Relaxed structures from a DFT study of these cases:
- an N vacancy with added H near the interface of SiO2 on the polar faces of GaN
- an N vacancy near the interface of SiO2 on the polar faces of GaN

They can include metastable forms and reference structures, such as a clean host or a free molecule. Learned potentials proposed many of the starting structures, and made any amorphous part.

A periodic cell (Ga79H7N74O73Si33, charge +1, net moment 1 μB), relaxed in r2SCAN:
266
Lattice="11.4786 0 0 -0.4415 11.4701 0 0.483 -0.349 25.1699" pbc="T T T"
N 2.269 8.871 0.443
N 8.429 7.225 0.511
N 4.56 11.132 0.605
N 9.345 4.206 0.709
N 3.187 5.757 0.725
N 0.083 6.504 0.72
N 5.379 8.029 0.694
N 6.214 4.904 0.755
N 10.676 9.584 0.831
N 7.688 10.369 0.838
N 1.851 0.481 0.853
N 10.278 1.211 0.913
N 7.16 1.947 0.902
N 0.973 3.493 0.856
N 4.07 2.748 0.974
Ga 4.038 9.367 1.218
Ga 3.684 0.905 1.343
Ga 7.978 5.457 1.269
Ga 1.844 7.085 1.267
Ga 10.218 7.757 1.255
Ga 7.165 8.566 1.325
Ga 0.994 10.11 1.322
Ga 6.725 0.132 1.377
Ga 8.939 2.454 1.437
Ga 2.724 4.022 1.445
Ga 11.086 4.764 1.364
Ga 4.96 6.223 1.379
Ga 0.529 1.727 1.501
Ga 5.842 3.208 1.528
Ga 9.419 10.909 1.491
N 4.047 9.337 3.226
N 6.709 0.142 3.343
N 3.639 0.914 3.331
N 11.104 4.748 3.328
N 8.017 5.519 3.268
N 4.94 6.276 3.326
N 1.854 7.067 3.256
N 10.21 7.797 3.251
N 7.148 8.556 3.284
N 0.982 10.09 3.29
N 0.544 1.704 3.425
N 8.909 2.463 3.395
N 5.825 3.215 3.446
N 2.722 4.004 3.383
N 9.376 10.867 3.42
Ga 0.078 6.545 3.907
Ga 8.466 7.284 3.938
Ga 5.369 8.071 3.92
Ga 2.305 8.831 3.936
Ga 10.701 9.561 3.945
Ga 1.873 0.401 3.958
Ga 10.247 1.194 4.015
Ga 7.147 1.921 4.004
Ga 4.039 2.702 4
Ga 0.955 3.5 4.003
Ga 9.335 4.264 3.965
Ga 6.271 5.02 3.982
Ga 3.167 5.797 3.96
Ga 7.592 10.338 3.96
Ga 4.5 11.1 3.953
N 1.853 0.405 5.916
N 7.126 1.934 5.947
N 0.948 3.49 5.944
N 9.331 4.268 5.929
N 6.255 5.024 5.94
N 3.17 5.79 5.919
N 0.079 6.541 5.889
N 8.462 7.299 5.918
N 5.375 8.068 5.903
N 2.301 8.832 5.909
N 10.703 9.575 5.907
N 7.585 10.344 5.922
N 4.496 11.105 5.927
N 10.242 1.187 5.966
N 4.03 2.716 5.958
Ga 8.893 2.471 6.525
Ga 1.839 7.051 6.546
Ga 10.236 7.808 6.539
Ga 9.366 10.844 6.523
Ga 6.705 0.148 6.559
Ga 3.608 0.914 6.551
Ga 0.551 1.693 6.555
Ga 5.811 3.233 6.551
Ga 2.704 4.015 6.561
Ga 11.105 4.763 6.551
Ga 8.007 5.525 6.582
Ga 4.928 6.291 6.573
Ga 7.134 8.572 6.551
Ga 4.059 9.328 6.571
Ga 0.978 10.104 6.559
N 6.712 0.153 8.526
N 3.605 0.922 8.51
N 0.562 1.687 8.519
N 8.87 2.474 8.46
N 5.8 3.244 8.508
N 2.672 4.028 8.51
N 11.096 4.749 8.514
N 1.828 7.047 8.501
N 10.221 7.82 8.516
N 7.137 8.578 8.536
N 0.987 10.116 8.532
N 9.377 10.84 8.473
N 7.988 5.527 8.576
N 4.923 6.287 8.552
N 4.066 9.325 8.559
Ga 10.223 1.197 8.994
Ga 7.119 1.961 9.125
Ga 4.005 2.746 9.065
Ga 9.333 4.224 9.119
Ga 0.066 6.536 9.132
Ga 8.463 7.316 9.103
Ga 7.626 10.365 9.145
Ga 4.495 11.142 9.125
Ga 1.868 0.416 9.211
Ga 0.932 3.474 9.183
Ga 6.207 4.999 9.22
Ga 3.146 5.787 9.202
Ga 5.397 8.043 9.197
Ga 2.272 8.807 9.156
Ga 10.711 9.597 9.161
N 10.187 1.227 10.875
N 3.951 2.787 10.955
N 7.085 1.964 11.082
N 9.301 4.21 11.072
N 3.139 5.787 11.138
N 0.021 6.55 11.06
O 8.415 7.316 11.1
N 2.299 8.788 11.115
N 10.768 9.603 11.129
N 7.699 10.371 11.101
N 4.487 11.153 11.117
N 0.855 3.44 11.205
N 5.425 8.059 11.227
N 1.903 0.436 11.273
N 6.181 4.984 11.253
Ga 4.052 9.348 11.494
Ga 9.498 10.95 11.629
Ga 6.747 0.171 11.705
Ga 3.713 1.066 11.737
Ga 0.399 1.582 11.687
Ga 8.874 2.404 11.678
Ga 5.683 3.128 11.725
Ga 11.04 4.793 11.691
Ga 7.975 5.437 11.702
Ga 2.665 4.002 11.811
Ga 10.316 7.858 11.844
Ga 1.803 7.01 11.86
Ga 7.149 8.685 11.89
Ga 1.054 10.085 11.913
Ga 4.851 6.275 11.955
O 10.961 0.306 13.138
O 4.894 2.039 13.193
H 2.667 3.909 13.334
O 6.647 -0.183 13.442
O 8.938 1.951 13.439
O 8.438 5.566 13.429
H 1.556 6.891 13.369
H 10.078 7.871 13.351
O 1.492 9.793 13.648
O 7.351 8.896 13.672
O 4.85 6.291 13.776
Si 9.841 0.876 14.236
Si 9.807 5.456 14.223
Si 7.07 10.33 14.402
O 8.52 11.06 14.71
Si 5.023 2.424 14.794
O 6.177 3.599 14.803
O 3.261 8.088 14.779
O 10.144 4.053 14.886
Si 2.435 9.483 14.908
O 3.569 10.656 14.951
Si 3.985 6.669 15.091
O 3.595 2.966 15.317
O 2.835 5.519 15.325
O 9.952 6.632 15.317
O 10.652 1.573 15.453
O 1.032 3.478 15.639
O 5.469 1.197 15.733
O 6.118 10.225 15.72
Si 10.97 3.093 15.922
Si 2.538 4.036 15.913
O 7.583 5.753 15.926
Si 4.756 11.079 15.982
Si 6.889 4.268 16.11
O 1.618 9.448 16.287
Si 8.736 6.838 16.394
O 4.871 6.795 16.481
O 8.39 8.42 16.531
O 7.965 3.21 16.674
O 10.604 9.866 16.851
O 5.71 4.45 17.204
O 10.412 3.29 17.439
Si 9.118 9.579 17.437
O 2.647 4.104 17.497
Si 0.591 9.554 17.505
O 4.235 10.801 17.484
O 8.162 10.875 17.621
Si 5.354 5.929 17.793
O 9.244 6.389 17.855
Si 8.878 3.128 18.021
O 0.575 8.149 18.33
O 1.045 10.771 18.491
O 6.706 6.402 18.601
O 8.65 1.732 18.774
Si 8.067 0.232 18.934
Si 2.82 4.859 18.899
O 4.148 5.799 18.852
Si 4.921 -0.205 19.022
O 8.408 4.298 19.049
Si 8.22 5.915 19.028
O 9.417 9.102 18.961
O 6.478 0.214 19.088
O 1.543 5.796 19.207
O 4.067 1.145 19.305
Si 1.047 7.279 19.621
O 2.991 3.649 19.93
Si 1.258 -0.151 20.011
O 4.076 10.023 20.009
O 1.677 1.401 20.215
Si 3.164 2.088 20.277
O 2.309 8.041 20.278
Si 9.49 10.034 20.3
O 8.201 10.999 20.281
O 8.661 6.561 20.43
O 10.75 11.042 20.374
O 11.284 7.073 20.665
Si 2.91 9.383 20.959
O 1.732 10.488 21.046
Si 9.813 7.316 21.293
O 9.541 8.908 21.442
O 3.93 2.189 21.69
O 5.332 0.042 22.331
O 3.252 8.959 22.497
Si 4.813 1.476 22.818
O 9.655 6.738 22.823
O 5.733 8.964 23.411
O 4.894 4.473 23.516
O 1.109 7.655 23.501
O 6.026 2.24 23.587
O 9.745 2.237 23.627
O 8.338 4.426 23.638
O 11.045 4.589 23.552
O 2.302 5.05 23.565
O 1.097 1.208 23.734
O 6.959 6.574 23.657
O 7.766 -0.236 23.804
O 4.258 6.917 23.804
O 8.328 8.646 23.805
Si 2.266 8.717 23.784
Ga 5.58 10.702 23.778
O 9.894 10.668 23.823
Ga 0.738 5.909 23.925
Si 8.516 7.06 23.932
O 1.601 10.209 23.874
O 3.682 1.025 23.963
Ga 6.579 4.011 23.97
Ga 10.831 0.909 24.105
Si 9.765 3.778 24.052
Si 3.751 5.391 24.094
Si 5.716 7.564 24.09
Si 8.426 10.179 24.233
Si 2.282 0.287 24.259
H 7.612 1.57 25.045
H 1.469 3.094 25.001
H 11.107 9.356 24.984
H 4.631 2.431 25.128

A periodic cell (Ga79H7N74O73Si33, charge -1, net moment 1 μB), relaxed in r2SCAN:
266
Lattice="11.4786 0 0 -0.4415 11.4701 0 0.483 -0.349 25.1699" pbc="T T T"
N 2.3 8.902 0.408
N 8.463 7.258 0.487
N 4.602 11.168 0.572
N 9.385 4.236 0.668
N 6.255 4.937 0.713
N 3.229 5.786 0.689
N 0.12 6.529 0.693
N 5.416 8.069 0.657
N 1.895 0.519 0.826
N 1.019 3.526 0.822
N 10.716 9.624 0.797
N 7.728 10.409 0.804
N 10.322 1.245 0.876
N 7.204 1.981 0.864
N 4.121 2.782 0.938
Ga 8.021 5.486 1.25
Ga 1.885 7.113 1.241
Ga 10.262 7.794 1.232
Ga 4.079 9.404 1.197
Ga 3.73 0.942 1.328
Ga 11.125 4.789 1.344
Ga 7.204 8.606 1.306
Ga 1.034 10.148 1.305
Ga 6.767 0.17 1.362
Ga 8.983 2.488 1.416
Ga 2.771 4.053 1.422
Ga 5.006 6.258 1.351
Ga 0.57 1.764 1.48
Ga 5.891 3.245 1.505
Ga 9.458 10.947 1.469
N 8.073 5.558 3.228
N 1.915 7.108 3.208
N 10.265 7.841 3.209
N 7.202 8.6 3.247
N 4.107 9.379 3.188
N 6.767 0.185 3.315
N 3.697 0.956 3.3
N 2.781 4.042 3.349
N 11.156 4.781 3.292
N 5.003 6.317 3.285
N 1.04 10.136 3.253
N 0.596 1.745 3.392
N 8.964 2.504 3.36
N 5.888 3.256 3.411
N 9.425 10.915 3.384
Ga 1.93 0.448 3.94
Ga 3.232 5.84 3.932
Ga 0.139 6.585 3.869
Ga 8.521 7.325 3.913
Ga 5.431 8.111 3.909
Ga 2.366 8.872 3.907
Ga 10.754 9.612 3.915
Ga 4.559 11.141 3.938
Ga 10.3 1.239 4.003
Ga 7.207 1.964 3.997
Ga 4.106 2.745 3.983
Ga 1.012 3.54 3.986
Ga 9.385 4.305 3.955
Ga 6.334 5.062 3.972
Ga 7.646 10.377 3.955
N 0.16 6.587 5.818
N 1.923 0.463 5.883
N 10.306 1.244 5.938
N 7.201 1.983 5.927
N 4.116 2.764 5.924
N 1.019 3.534 5.914
N 9.387 4.315 5.9
N 6.336 5.072 5.911
N 3.251 5.841 5.868
N 8.533 7.347 5.859
N 5.454 8.113 5.869
N 2.377 8.882 5.856
N 10.771 9.646 5.85
N 7.651 10.386 5.9
N 4.568 11.154 5.891
Ga 3.684 0.964 6.531
Ga 0.612 1.739 6.548
Ga 8.962 2.523 6.543
Ga 2.789 4.069 6.522
Ga 11.164 4.82 6.512
Ga 1.917 7.101 6.508
Ga 10.311 7.863 6.48
Ga 1.052 10.149 6.521
Ga 9.429 10.901 6.513
Ga 6.776 0.195 6.555
Ga 5.896 3.289 6.558
Ga 8.082 5.599 6.603
Ga 5.01 6.338 6.569
Ga 7.219 8.602 6.572
Ga 4.138 9.37 6.557
N 2.775 4.087 8.447
N 11.156 4.816 8.445
N 1.933 7.101 8.44
N 10.349 7.899 8.38
N 9.438 10.915 8.449
N 6.787 0.207 8.503
N 3.688 0.981 8.475
N 0.627 1.74 8.511
N 8.949 2.521 8.473
N 5.896 3.299 8.505
N 5.018 6.326 8.513
N 7.236 8.606 8.523
N 4.153 9.375 8.506
N 1.077 10.174 8.469
N 8.075 5.616 8.556
Ga 10.284 1.244 9.042
Ga 4.093 2.806 9.047
Ga 1.021 3.579 9.085
Ga 9.389 4.307 9.132
Ga 0.153 6.614 9.054
Ga 2.363 8.861 9.124
Ga 10.79 9.656 9.095
Ga 7.687 10.387 9.121
Ga 4.571 11.18 9.107
Ga 1.958 0.451 9.162
Ga 7.194 2.002 9.154
Ga 3.246 5.85 9.178
Ga 5.493 8.077 9.245
Ga 6.315 5.074 9.253
Ga 8.622 7.404 9.297
N 4.015 2.821 10.93
N 10.294 1.267 10.965
N 0.965 3.572 11.05
N 9.362 4.249 11.047
N 0.077 6.634 10.962
N 10.821 9.671 11.036
N 7.152 1.981 11.12
N 3.185 5.84 11.094
N 2.349 8.87 11.067
N 7.757 10.505 11.067
N 4.535 11.195 11.075
N 5.419 8.063 11.162
N 1.959 0.475 11.257
N 6.22 5.009 11.272
Ga 0.571 1.767 11.402
Ga 10.051 7.833 11.362
H 7.471 9.587 11.423
Ga 4.151 9.355 11.452
Ga 11.107 4.879 11.616
Ga 6.765 0.184 11.736
Ga 3.773 1.099 11.707
Ga 8.946 2.489 11.726
Ga 5.742 3.175 11.705
Ga 9.56 10.959 11.679
Ga 2.74 4.085 11.755
Ga 8.032 5.505 11.847
Ga 1.821 7.081 11.787
Ga 4.912 6.382 11.931
Ga 1.06 10.077 11.856
O 4.878 1.993 13.185
H 2.683 3.911 13.27
H 1.679 6.965 13.301
O 10.537 -0.152 13.402
O 11.02 5.18 13.413
O 6.133 11.077 13.419
O 8.975 2.01 13.477
O 8.326 4.89 13.568
Ga 9.05 8.06 13.555
O 1.365 9.686 13.615
O 4.739 6.347 13.79
O 7.631 8.974 14.105
Si 9.714 5.16 14.311
Si 9.676 0.85 14.353
Si 6.981 10.378 14.583
Si 4.889 2.35 14.787
O 6.04 3.504 14.922
Si 2.27 9.426 14.904
O 3.387 10.616 14.938
O 3.105 8.036 14.988
O 8.58 -0.078 15.117
Si 3.878 6.614 15.123
O 9.485 6.714 15.075
O 3.429 2.863 15.259
O 2.745 5.437 15.334
O 10.621 1.586 15.461
O 9.932 4.209 15.572
O 5.308 1.12 15.74
O 5.895 10.14 15.778
O 0.915 3.449 15.858
Si 2.45 3.965 15.936
O 7.365 5.639 16.024
Si 4.553 11.017 15.987
Si 10.863 3.025 16.155
Si 6.766 4.117 16.229
O 1.395 9.511 16.256
Si 8.502 6.732 16.424
O 4.761 6.656 16.546
O 8.171 8.297 16.716
O 7.843 3.079 16.838
O 10.385 9.766 16.864
O 5.612 4.31 17.353
O 2.748 4.015 17.505
Si 0.405 9.548 17.494
Si 8.935 9.483 17.538
O 4.01 10.769 17.49
O 10.332 2.947 17.708
O 9.168 6.23 17.81
O 7.972 10.76 17.767
Si 5.27 5.818 17.86
Si 8.763 2.97 18.181
O 0.485 8.144 18.325
O 0.805 10.78 18.492
O 6.645 6.305 18.651
Si 2.749 4.793 18.898
Si 4.72 -0.228 19.01
O 8.426 1.621 18.986
O 4.09 5.716 18.966
Si 8.169 5.817 19.047
O 9.34 9.043 19.045
Si 7.87 0.113 19.07
O 1.45 5.747 19.059
O 6.282 0.107 19.155
O 8.357 4.209 19.167
O 3.91 1.155 19.262
Si 0.981 7.211 19.557
Si 1.075 -0.217 20.045
O 2.749 3.601 19.971
O 3.849 10.03 20.008
O 2.271 7.899 20.243
Si 3.048 2.055 20.304
O 1.605 1.281 20.357
O 8.637 6.535 20.412
Si 9.37 9.992 20.372
O 7.998 10.839 20.403
O 10.546 11.102 20.405
O 11.252 6.986 20.635
Si 2.747 9.284 20.931
O 1.451 10.252 21.011
Si 9.799 7.266 21.279
O 9.569 8.858 21.483
O 3.935 2.196 21.644
O 5.343 0.06 22.304
O 3.199 8.923 22.449
Si 4.835 1.501 22.777
O 9.653 6.711 22.815
O 5.736 8.994 23.364
O 6.057 2.269 23.521
O 4.917 4.493 23.48
O 11.08 4.605 23.51
O 2.333 5.101 23.526
O 1.078 7.698 23.51
O 9.787 2.259 23.583
O 8.364 4.426 23.595
O 6.984 6.602 23.63
O 1.133 1.237 23.701
O 7.797 -0.215 23.756
O 4.294 6.941 23.77
Si 2.26 8.739 23.778
O 8.348 8.673 23.783
O 1.647 10.253 23.843
Ga 5.609 10.733 23.753
O 9.922 10.696 23.778
O 3.711 1.074 23.933
Ga 6.606 4.035 23.942
Ga 0.758 5.932 23.91
Si 8.536 7.088 23.924
Si 9.797 3.798 24.017
Ga 10.868 0.934 24.079
Si 3.784 5.421 24.066
Si 5.745 7.6 24.061
Si 2.319 0.327 24.242
Si 8.458 10.209 24.207
H 7.662 1.601 25.008
H 1.512 3.126 24.968
H 11.146 9.394 24.95
H 4.677 2.461 25.093

A periodic cell (Ga79H7N74O73Si33, charge +2), relaxed in r2SCAN:
266
Lattice="11.4786 0 0 -0.4415 11.4701 0 0.483 -0.349 25.1699" pbc="T T T"
N 2.262 8.855 0.434
N 8.422 7.212 0.514
N 4.553 11.116 0.591
N 9.341 4.192 0.699
N 6.212 4.891 0.747
N 3.185 5.742 0.711
N 0.079 6.488 0.71
N 5.374 8.018 0.68
N 1.845 0.466 0.841
N 0.969 3.479 0.845
N 10.67 9.568 0.82
N 7.682 10.355 0.832
N 10.274 1.196 0.904
N 7.156 1.933 0.892
N 4.065 2.734 0.963
Ga 10.215 7.741 1.246
Ga 4.032 9.352 1.205
Ga 3.678 0.89 1.327
Ga 7.975 5.441 1.264
Ga 1.841 7.068 1.255
Ga 7.157 8.554 1.318
Ga 0.987 10.096 1.31
Ga 6.718 0.118 1.363
Ga 8.934 2.44 1.425
Ga 2.719 4.008 1.432
Ga 11.082 4.748 1.353
Ga 4.956 6.211 1.364
Ga 0.525 1.713 1.489
Ga 5.837 3.193 1.514
Ga 9.414 10.894 1.478
N 1.85 7.049 3.245
N 10.207 7.779 3.243
N 4.043 9.319 3.214
N 6.704 0.124 3.331
N 3.636 0.896 3.317
N 11.101 4.731 3.32
N 8.014 5.502 3.263
N 4.936 6.261 3.313
N 7.143 8.539 3.277
N 0.978 10.072 3.278
N 0.541 1.687 3.415
N 8.905 2.446 3.385
N 5.821 3.198 3.433
N 2.718 3.987 3.372
N 9.372 10.848 3.408
Ga 1.871 0.381 3.939
Ga 3.164 5.78 3.943
Ga 0.075 6.527 3.893
Ga 8.463 7.268 3.924
Ga 5.364 8.054 3.906
Ga 2.301 8.813 3.921
Ga 10.697 9.544 3.93
Ga 7.587 10.322 3.945
Ga 4.496 11.082 3.937
Ga 10.243 1.175 3.995
Ga 7.141 1.902 3.986
Ga 4.036 2.683 3.98
Ga 0.951 3.483 3.989
Ga 9.332 4.247 3.953
Ga 6.266 5.003 3.965
N 1.853 0.381 5.9
N 10.237 1.163 5.949
N 7.121 1.913 5.932
N 4.03 2.693 5.942
N 0.945 3.47 5.937
N 9.329 4.249 5.925
N 6.25 5.005 5.927
N 3.168 5.772 5.905
N 0.076 6.521 5.883
N 8.46 7.282 5.907
N 5.371 8.049 5.893
N 2.298 8.81 5.898
N 10.7 9.555 5.895
N 7.582 10.325 5.91
N 4.493 11.084 5.915
Ga 6.701 0.126 6.541
Ga 3.606 0.892 6.531
Ga 0.546 1.664 6.523
Ga 8.888 2.444 6.498
Ga 5.808 3.213 6.529
Ga 2.709 3.995 6.532
Ga 11.104 4.744 6.535
Ga 1.838 7.032 6.528
Ga 10.233 7.791 6.522
Ga 7.13 8.555 6.532
Ga 0.975 10.081 6.541
Ga 9.362 10.822 6.507
Ga 8 5.511 6.556
Ga 4.925 6.274 6.555
Ga 4.055 9.308 6.555
N 8.865 2.441 8.437
N 6.708 0.13 8.514
N 3.603 0.899 8.496
N 0.557 1.648 8.49
N 5.801 3.223 8.492
N 2.685 4.006 8.485
N 11.096 4.726 8.524
N 4.919 6.269 8.54
N 1.827 7.024 8.491
N 10.22 7.803 8.507
N 7.135 8.56 8.523
N 0.984 10.088 8.519
N 9.374 10.816 8.462
N 7.98 5.514 8.559
N 4.064 9.302 8.55
Ga 10.219 1.169 8.974
Ga 4.01 2.72 9.043
Ga 7.114 1.935 9.102
Ga 0.958 3.423 9.112
Ga 9.305 4.195 9.058
Ga 0.067 6.536 9.107
Ga 8.461 7.304 9.083
Ga 2.271 8.786 9.14
Ga 7.623 10.345 9.131
Ga 4.494 11.118 9.106
Ga 1.866 0.385 9.186
Ga 6.2 4.979 9.195
Ga 3.146 5.765 9.184
Ga 5.398 8.025 9.181
Ga 10.709 9.579 9.154
N 10.182 1.202 10.859
N 3.954 2.761 10.939
N 9.285 4.182 11.034
N 7.083 1.943 11.064
N 0.884 3.381 11.15
N 3.14 5.761 11.125
N 0.01 6.516 11.071
O 8.414 7.304 11.089
N 2.294 8.756 11.103
N 10.768 9.576 11.128
N 7.696 10.354 11.094
N 4.485 11.128 11.11
N 6.184 4.964 11.239
N 5.429 8.043 11.219
N 1.899 0.404 11.252
Ga 11.058 4.713 11.372
Ga 4.045 9.323 11.475
Ga 7.98 5.436 11.649
Ga 9.497 10.926 11.62
Ga 6.742 0.152 11.685
Ga 3.702 1.038 11.7
Ga 0.396 1.541 11.67
Ga 8.868 2.377 11.655
Ga 5.685 3.107 11.701
Ga 2.675 3.975 11.791
Ga 4.856 6.261 11.927
Ga 1.81 6.981 11.858
Ga 10.303 7.834 11.87
Ga 7.147 8.677 11.893
Ga 1.059 10.055 11.903
O 10.959 0.333 13.138
O 4.895 2.06 13.195
H 2.625 3.881 13.315
O 8.529 5.624 13.339
O 6.669 -0.133 13.439
O 8.958 2.019 13.438
H 1.576 6.886 13.37
H 10.093 7.899 13.371
O 1.537 9.814 13.639
O 7.364 8.934 13.678
O 4.864 6.312 13.753
Si 9.847 0.927 14.23
Si 7.085 10.376 14.397
Si 9.173 5.443 14.737
O 8.528 11.115 14.725
Si 4.994 2.416 14.792
O 3.271 8.107 14.816
O 6.187 3.572 14.866
Si 2.442 9.505 14.926
O 10.094 4.174 14.953
O 3.583 10.665 15.003
Si 4.005 6.688 15.069
O 3.578 2.989 15.316
O 2.86 5.545 15.325
O 10.645 1.657 15.442
O 9.847 6.782 15.377
O 1.001 3.565 15.661
O 6.149 10.263 15.726
O 5.452 1.216 15.756
Si 10.942 3.168 15.941
Si 2.531 4.073 15.916
O 7.866 5.539 15.886
Si 4.778 11.093 16.017
Si 6.893 4.113 16.206
O 1.591 9.49 16.289
O 4.955 6.793 16.431
Si 8.826 7.055 16.586
O 8.326 8.562 16.685
O 7.937 3.058 16.795
O 10.585 9.939 16.882
O 5.78 4.495 17.278
O 10.394 3.334 17.473
O 2.678 4.145 17.497
Si 0.582 9.598 17.524
Si 9.121 9.745 17.54
O 4.313 10.818 17.532
O 8.175 11.033 17.731
Si 5.373 5.991 17.792
O 9.296 6.487 17.982
Si 8.899 3.133 18.125
O 0.542 8.173 18.316
O 6.752 6.494 18.541
O 1.029 10.797 18.529
O 4.165 5.866 18.836
Si 2.84 4.905 18.9
O 8.703 1.809 18.996
O 9.44 9.213 19.032
Si 4.943 -0.166 19.072
Si 8.078 0.316 19.094
O 8.392 4.371 19.052
Si 8.213 5.979 19.105
O 6.489 0.297 19.199
O 1.563 5.844 19.197
O 4.064 1.177 19.305
Si 1.033 7.316 19.615
O 3.039 3.702 19.93
Si 1.272 -0.089 20.045
O 4.09 10.047 20.03
O 1.683 1.469 20.208
Si 3.179 2.135 20.283
O 2.269 8.113 20.267
Si 9.522 10.101 20.403
O 8.206 11.033 20.411
O 10.768 11.123 20.448
O 8.617 6.626 20.504
O 11.261 7.068 20.642
Si 2.911 9.425 20.976
O 1.767 10.567 21.072
Si 9.83 7.343 21.34
O 9.606 8.938 21.5
O 3.943 2.213 21.695
O 5.332 0.045 22.319
O 3.247 8.962 22.499
Si 4.811 1.473 22.821
O 9.679 6.738 22.852
O 5.731 8.951 23.388
O 4.9 4.472 23.497
O 11.046 4.568 23.539
O 2.303 5.033 23.549
O 1.111 7.634 23.481
O 6.022 2.232 23.596
O 9.733 2.224 23.617
O 8.339 4.422 23.625
O 6.958 6.561 23.648
O 1.089 1.192 23.719
O 7.756 -0.251 23.796
O 4.252 6.909 23.79
O 8.32 8.632 23.801
Si 2.258 8.701 23.782
Ga 5.571 10.687 23.764
O 9.882 10.658 23.813
O 3.672 1.008 23.949
Ga 0.738 5.888 23.918
Si 8.511 7.046 23.942
O 1.583 10.19 23.871
Si 9.762 3.764 24.041
Ga 6.58 4.005 23.966
Ga 10.823 0.898 24.097
Si 3.751 5.38 24.079
Si 5.713 7.553 24.075
Si 2.271 0.271 24.247
Si 8.417 10.166 24.229
H 7.608 1.556 25.035
H 1.463 3.079 24.991
H 11.1 9.34 24.973
H 4.63 2.42 25.118
